Calculated properties

compound	symmetry	case	theory	remark	result	experiment
Au2Ca2PSb	P3m1	P = 3 GPa	HSE	without LO-TO splitting	highest zone-center phonon 239 cm⁻¹	-
Al2Se3	Cc	+2% isotropic strain within the (001) plane	GGA-PBEsol	-	computed band gap 1.81 eV	unstrained Al2Se3 (α, monoclinic, Cc): band gap 3.1 eV
ZnSiAs2	R3m	+2% isotropic strain within the (11-20) plane	SG4	-	volume 21.9 Å³ per atom	-
La2PbTiO6	R-3	-	rSCAN	-	hole mass (harmonic mean over directions) 0.835 m_e	-